## rhombohedral GST-124 (GeSb2Te4) (space group R-3m, #166), +2% uniaxial strain along [1-100], other dimensions held
DFT (LDA) results
computed E_gap: 0.0 eV

## Cs2SnBr4Cl2 (space group I4/mmm), on the lattice of Rb2SnBr4Cl2
DFT-PBEsol results
wavenumber of the lowest-lying optical phonon at the Brillouin zone centre (negative if imaginary): 28.71 cm⁻¹
one-third of the trace of the high-frequency dielectric tensor: 3.594
long-wavelength index of refraction (isotropic average): 1.896

## ScGaN2 (space group P4/mmm)
PET-OMat-S (machine-learned potential) results
bulk modulus B0: 191 GPa

## tetragonal RhCuAl4 (space group I422, #97), -2% uniaxial strain along [110]
AM05 results
near-Fermi-level density of states (DOS, window half-width ≈ 0.2 eV): 0.366 states/eV per atom
strain energy: 2.704 meV atom⁻¹
uniaxial stress (tension positive): -3.032 GPa